Simulation summary

tetragonal Ta2S5 in I4/mmm, under 3 GPa
functional: DFT (LDA)
remark: doubtful: it includes the strain energy of another functional's geometry
enthalpy relative to the Cmmm phase: 352.5 meV per atom

monoclinic NbW in P2_1/m, under 12 GPa
functional: LDA (VWN)
remark: doubtful: it includes the strain energy of another functional's geometry
enthalpy relative to the Cmmm phase: 0.110 meV per atom